Calculated properties

Within binary-encounter-Bethe (BEB) theory on Hartree-Fock orbitals with an ωB97M-V threshold, gaseous SeO2Br2 (name: dibromodioxoselenium) (remark: not checked against measurements) is found to have a maximum total EI cross section of 12.0 Å² and an electron energy E_max at peak ionization cross section of 79 eV.
Within HSE06 on r2SCAN geometries, an O atom (bonded to 1 In, 1 Ga and 1 Zn at 1.81 to 2.13 Å) in amorphous 1:1:2 indium-gallium-zinc oxide (defect-free, quenched sample 2) (remark: such values missed their lab check; a learned potential made the glass) is found to have an oxygen-17 quadrupolar coupling C_Q of 4.21 MHz.
A neutral P atom on As's site in clean GaAs(001)-c(4×4)α (1.28 nm² cell) was studied in HSE06-D3(BJ)//r2SCAN+rVV10 (remark: r2SCAN+rVV10 missed its lab check), where its segregation energy from the eighth atomic layer to the sixth atomic layer (negative if favourable) equals 0.01 eV.
the gas-phase reaction Mo(Me-amd)3 + NH3 → Mo(NH2)(Me-amd)2 + HMe-amd (Me-amd: N,N'-dimethylacetamidinato) was studied in transition-state theory on ωB97M-V//PBE0-D3(BJ) (remark: not checked against measurements; the saddle lies below the separated products; a ground state's spin is unsure; the reactants first form a complex; the barrier from the reactants' complex may be much higher), where its base-10 logarithm of the per-molecule reaction rate in s⁻¹ at 200 °C and p(co-reactant) = 100 Pa equals -2.4, its base-10 logarithm of the per-molecule reaction rate in s⁻¹ at 300 °C and p(co-reactant) = 100 Pa equals -0.3 and its base-10 logarithm of the per-molecule reaction rate in s⁻¹ at 400 °C and p(co-reactant) = 100 Pa equals 1.1.
Within DFT-LDA, cubic rocksalt (B1) AlN with zinc and hafnium substituting 12.5% and 12.5% of the cations, respectively (stress-free, one quasi-random Al36Zn6Hf6N48 cell) (remark: not checked against measurements) is found to have a cell length a of 4.131 angstrom.
Within DFT-LDA, antiparallel bilayer SnS2 with AbC AcB stacking (under a vertical pressure of 2 GPa, sites lettered from the bottom, anions in capitals) (remark: not checked against measurements) is found to have a theoretical band gap of 1.20 eV.
The reaction Si-C + NH3 → Si-NH2 + H-C of one molecule with one Si-C bond in hydrogenated amorphous silicon-carbon alloy (a-SiC:H) with 42 at.% H (model composition Si40C44H60) (at one 1.9 Å bond picked as typical, with the attacked Si bonded to 4 C, and the leaving C to 2 H and 2 Si at angles of 106°, 108° and 109° to the bond) was studied in rev-vdW-DF2 on r2SCAN+rVV10 geometries (remark: the same calculation in r2SCAN+rVV10 missed its lab check on reaction energies; the glass is a bond-switching model), where its net reaction energy E_rxn (reference: molecule in vacuum and empty glass matrix, negative values favorable) equals 1.77 eV.
The band of the C-C stretch of CH bonded to two C (mixed with the bend of CH bonded to two C; the 3rd highest in wavenumber of 3 such; one mode per cell) at the reacting site after the step aniline → NHPh* + H* (aniline dissociates at a bond to H) on clean Cu(111) surface (0.9 nm² cell) was studied in rev-vdW-DF2 (remark: not checked against measurements; the product may have lower forms), where its IIR per cell (E ⊥ surface) equals 0.2 km/mol.